Calculated properties

formula & space group & system & method & remark & result \\
\hline
aqueous-phase silicon–nitrogen bond hydrolysis assisted by H$_{2}$SO$_{4}$ in silicon nitride modeled as the Si(OH)$_{3}$-NH$_{2}$ cluster & - & associative mechanism, 3 additional explicit waters, preformed etchant complex at 1 mol/L & ωB97M-V/SMD//B3LYP-D4 & this method missed its lab check & electronic energy of the product complex relative to the separated reactants -152.0 kJ/mol \\
HF adsorption on Ge(100)-2×1 with a single Cl on each atom of every dimer & - & coverage 0.78 × 10¹⁴ cm⁻², molecular state & RPA@PBEsol//r2SCAN+rVV10 & not checked against measurements & adsorption energy (negative if bound) -0.26 eV \\
beta-Si$_{3}$N$_{4}$ & - & N self-interstitial (N$_{\mathrm{i}}$), net magnetization 1 μB (q = -2), 0 μB (q = -3), metastable geometry for q = -2 & DD-r2SCAN & one charge is never the lowest (negative U); an unsure charge correction; such values missed their lab check & emission width at 0 K (electron capture at charge -2) 0.65 eV; emission width at 0 K (hole capture at charge -3) 0.62 eV \\
monoclinic InGaZnO$_{4}$ & P2/m, monoclinic & N–Li defect pair (N$_{\mathrm{O}}$–Li$_{\mathrm{Zn}}$), Ga and Zn ordered in rows, charge -1, spin 1/2, on the O site with 2 Ga and 2 Zn at a mean 2.03 Å, about Cs symmetry, nucleus: O with 2 Ga at 1.85 to 2.09 Å, 1 Zn at 1.95 Å and 1 Li at 1.99 Å, 2.78 Å from the atom with the most spin, mean of 2 alike & PBEsol on HSE06 geometries & - & isotropic ¹⁷O hyperfine coupling a -11.0 MHz; axial ¹⁷O hyperfine coupling b (A∥ = a + 2b) -6.12 MHz; quadrupole coupling eQVzz/h of ¹⁷O -3.00 MHz; net spin on the atom (in its Voronoi cell) 0.036 electrons \\
monoclinic HfO2 & P21/c & Si on Hf's site, charge -1, C1 symmetry, local vibrational mode: the 2nd highest of 2, mainly a stretch of O-Si & PBEsol at r2SCAN's lattice & its lab check passed, but had no case like this; may lie within the host's longitudinal optical band & harmonic wavenumber 794 cm-1 \\
aqueous-phase silicon–nitrogen bond hydrolysis assisted by H$_{3}$PO$_{4}$ in silicon nitride modeled as the Si(NH$_{2}$)$_{2}$F-NH$_{2}$ cluster & - & with 3 extra explicit water molecules and 1 M etchant, via an associative route & r2SCAN-D4/SMD//B3LYP-D4 & this method missed its lab check & Gibbs energy of the third transition state relative to the separated reactants (2 H transfers, 25 °C) -57.7 kJ/mol; Gibbs energy of the fourth intermediate relative to the separated reactants (adduct, 25 °C) -59.3 kJ/mol; Gibbs energy of the fourth transition state relative to the separated reactants (Si-O forms and H transfer, 25 °C) -34.7 kJ/mol; Gibbs energy of the fifth intermediate relative to the separated reactants (adduct, 25 °C) -112.8 kJ/mol; Gibbs energy of the fifth transition state relative to the separated reactants (Si-N breaks, 25 °C) -73.3 kJ/mol; Gibbs energy of the product complex relative to the separated reactants (25 °C) -119.8 kJ/mol \\
hydrogenated amorphous silicon, with 10% H (modelled as H12Si108) & - & reaction Si-H + H2 → Si-H + H2 of one molecule with one Si-H bond, at one 1.49 Å bond picked as typical, with the attacked Si bonded to 1 H and 3 Si, and the leaving H to 1 Si & rev-vdW-DF2 on r2SCAN+rVV10 geometries & barely checked against measurements; a learned potential made the glass; other bonds change too; some cells of the glass have a lower form; probably about 0.2 eV too low, to judge by coupled cluster on molecules & transition-state energy (relative to the free gas and the empty glass) 2.43 eV \\
rutile TiO2 & - & (101) film at -3% biaxial strain, space group P21/c, the ideal rutile cell's axes, single domain at 0 K and fixed strain & r2SCAN+rVV10 with PBEsol's Born charges and ε∞ & this method missed its lab check; undoped rutile TiO2 comes out much too soft & permittivity between fields of ±1 MV/cm (normal to the film) 235; polarization induced by 1 MV/cm (normal to the film) 20.71 μC/cm²; energy density stored at 1 MV/cm (normal to the film) 9.31 J/cm³ \\
α-quartz SiO2 & P3221 & As on Si's site next to a vacancy of O, net spin 1 μB at charge +2 and 0 μB at charge +1, in a metastable form at charge +2 & HSE & such values missed their lab check & effective phonon energy (charge +2, along the +2/+1 configuration coordinate) 27 meV; relaxation energy (charge +1, from the geometry of charge +2) 1.52 eV; Huang Rhys factor (charge +1, from the geometry of charge +2) 39; effective phonon energy (charge +1, along the +2/+1 configuration coordinate) 33 meV; emission width at 0 K (electron capture at charge +2) 0.68 eV \\
a 5-atom Sb cluster on bare β-Mo2N(001) & - & lowest form found, unreacted with the surface & r2SCAN+rVV10 & this method missed its lab check; a much lower form may have been missed; the slab's magnetism may be an artefact; a cluster fell apart in this method & binding energy per atom against isolated adatoms (positive if bound) -0.80 eV; binding energy per atom against free atoms (positive if bound) 3.92 eV; energy to split into adsorbed clusters of 3 and 2 atoms -0.27 eV \\
one Na atom on free-standing monolayer h-BN with a single B vacancy whose 3 rim atoms are replaced by O & - & - & RPBE on r2SCAN+rVV10 geometries & not checked against measurements & barrier to pass through the sheet from where it lands 3.40 eV \\
gas-phase dissociative electron attachment e⁻ + n-C3F7OCF=CF2 → CF3CFCF2OCFCF2⁻ (rearranged) + F & - & parent molecule: perfluoro(propyl vinyl ether) & B2GP-PLYP-D3(BJ)//ωB97X-D3(BJ) & not checked against measurements & thermochemical threshold energy at 0 K 1.38 eV \\
pristine RuAl(110) & - & C atom (in C2H5N; bonded to 3 H and N) of reacted Ta(NMe2)5 (split into C8H24N4Ta (on Al and Ru), C2H5N (on Al and Ru) and H (on Ru)), areal coverage of 1.00 per square nanometer & r2SCAN on r2SCAN+rVV10 geometries & other products may be lower & Bader charge of C (ground state) 0.32 e; Bader charge of C (with the core hole, counting its charge) -0.76 e; adsorbate's gain of Bader electrons with the core hole (which overstates the charge transfer) 0.65 \\
the reactant complex of the gas-phase silylation MoBr4 + Si2H6 → Mo(SiH3)Br3 + SiH3Br & - & triplet & ωB97X-D3(BJ) & - & Mo-Br distance (bond that the reaction breaks) 2.39 Å; Mo-Br Mayer bond order (bond that the reaction breaks) 1.10; Si-Si distance (bond that the reaction breaks) 2.33 Å; Si-Si Mayer bond order (bond that the reaction breaks) 0.92; Mo-Si distance (bond that the reaction forms) 3.17 Å; Mo-Si Mayer bond order (bond that the reaction forms) 0.19 \\
a free-standing (101) film of 8 cation layers cut from non-polar orthorhombic (Pbcn) ZrO2 & - & indexed on a 5.0 × 5.6 × 5.2 Å cell, bare & r2SCAN+rVV10 & not checked against measurements; the Pbcn crystal isn't quite a minimum; the film left that phase as it relaxed, and what it became depends on the search & excess energy per surface area (mean of both faces, relative to the crystal) 1.289 J/m²; energy relative to the bulk monoclinic (P21/c) phase 550.2 meV per cation; magnitude of the difference between its faces' vacuum levels 0.01 eV \\
CH3C(CH2)OH adsorbed on Ru(10-11) & - & - & optB88-vdW//rev-vdW-DF2 & the same calculation in rev-vdW-DF2 missed its lab check & adsorption energy (negative if bound) -1.66 eV; formation energy (against CH4(g), H2O(g) and H2(g)) 1.65 eV \\
amorphous phase of In-Ga-Zn-O with 1:2:1 cation stoichiometry & - & O atom (of those within 4 Å) whose 1s level changes most at an O vacancy holding one H (charge +1) & LAK on r2SCAN geometries & such values missed their lab check; a learned potential made the glass; some sites include a lasting rearrangement of the glass & size of the quadrupole coupling C_Q of ¹⁷O (mean over 12 sites) 4.34 MHz; size of the quadrupole coupling C_Q of ¹⁷O (lowest of 12 sites) 1.69 MHz; size of the quadrupole coupling C_Q of ¹⁷O (highest of 12 sites) 6.21 MHz; scatter (1σ) of the size of the quadrupole coupling C_Q of ¹⁷O (over 12 sites) 1.58 MHz \\
Cu(111) (bare) versus SiOCH, represented by methylated amorphous SiO$_{2}$ with 2.8 Si–CH$_{3}$ and 1.4 OH per nm² & - & initial uptake of SiH2I2 after the inhibitor butanethiol (100 Pa; a full layer wherever it stays), gas-phase precursor at a pressure of 10 Pa & transition-state theory on r2SCAN+rVV10 (no better than guessing on published processes) & this method missed its lab check on sticking probabilities; first steps on ideal surfaces, not a film's selectivity; one patch of a glass that a learned potential made; the limits are for a further step that takes 1 s or no time; the slab may have a lower form; this approach missed its lab check on selectivity & lower limit of log10 of the uptake rate on Cu(111) over that on SiOCH (250 °C) -13.7; upper limit of log10 of the uptake rate on Cu(111) over that on SiOCH (250 °C) -11.0 \\
cubic Dy$_{2}$O$_{3}$ & Ia$\bar{3}$, cubic & F incorporated on the O sublattice (F$_{\mathrm{O}}$), growth conditions chosen to minimise the dopant's formation energy, chemical potentials of -6.15 eV (F) and -6.32 eV (O) referenced to the elements & r2SCAN with HSE06 band edges & the guest's 4f shell is frozen; not checked against measurements & formation energy with Fermi level at valence band top (charge +1) -4.11 eV; formation energy with Fermi level at valence band top (charge -1) 6.51 eV; formation energy with Fermi level in mid gap -1.38 eV \\
the gas-phase ion-pair formation e⁻ + YBr → Y⁺ + Br⁻ + e⁻ & - & - & CCSD(T)//ωB97X-D3(BJ) & not checked against measurements; a ground state's spin is unsure & thermochemical threshold energy at 0 K 7.43 eV \\
3C-SiC & - & I incorporated on the C sublattice (I$_{\mathrm{C}}$), charge state +3, free-carrier scattering neglected, defect concentration 1 × 10²⁰ cm⁻³ & r2SCAN + T-matrix and Boltzmann transport & this method missed its lab check on dopants that give free carriers; the defect's scattering is probably a little low & mean phonon-defect scattering rate (2 THz) 1.9 ns⁻¹; mean phonon-defect scattering rate (3 THz) 28 ns⁻¹; mean phonon-defect scattering rate (4 THz) 740 ns⁻¹; mean phonon-defect scattering rate (6 THz) 83 ns⁻¹; mean phonon-defect scattering rate (8 THz) 130 ns⁻¹; mean phonon-defect scattering rate (12 THz) 150 ns⁻¹ \\
splitting of chemisorbed SiHBr$_{3}$ into adsorbed SiBr$_{3}$ and a hydrogen adatom on Si-terminated TaSi$_{2}$(10$\bar{1}$2) & - & - & rev-vdW-DF2 & the saddle is mainly another motion than the bond's breaking & Si-H distance in the transition state (breaking bond) 1.53 Å; magnitude of the transition state's imaginary frequency (rigid slab) 41 cm-1; net Bader charge on the adsorbate in the transition state -0.10 e; zero-point correction to the forward barrier -0.03 eV \\
adsorbate-free Mo (110) facet & - & Br atom (bonded to H, and to 2 Mo of the surface) of intact adsorbed HBr, areal coverage of 0.89 per square nanometer & PBEsol ΔSCF on r2SCAN+rVV10 geometries & at best metastable, as a reacted form is lower & core-level Br 3d5/2 binding energy (from the Fermi level, calibrated to one measured line) 70.96 eV \\
gas-phase reaction CH3CH2OH + cyclo[OSiH2OSiH2OSiH2] → CH3CH2OSiH2OSiH2OSiH2OH & - & second reactant: a molecular model of a siloxane ring of three Si; surface modeled: silica & PW6B95-D3(BJ)//ωB97X-D3(BJ) & not checked against measurements & activation enthalpy at 298 K (from separated reactants, singlet path) 82.3 kJ/mol \\